First-principles data

crystal  space group  functional  magnetization M [μB/atom]
cubic FeCoBe4  F-43m  r2SCAN meta-GGA  0.70
Fe2UO6  P-31m  r2SCAN meta-GGA  0.00